Calculated properties

Compound	Space group	Theory	⟨d_NN⟩ (Ca site, 4-fold coordination) [angstrom]
AgAuCaO2	C2/c	r2SCAN	2.289
Ca4HfZr3S12	Pm	HSE06	2.921